Calculated properties

wurtzite GaN (space group P63mc), In on Ga's site next to Mn on Ga's site, charge 0, spin 2, about Cs symmetry, nucleus: Mn with 4 N at 1.92 to 2.03 Å, part of the defect and with the most spin by HSE (remark: not checked against measurements) => ⁵⁵Mn quadrupole coupling constant C_Q 55.4 MHz, quadrupole asymmetry parameter 0.88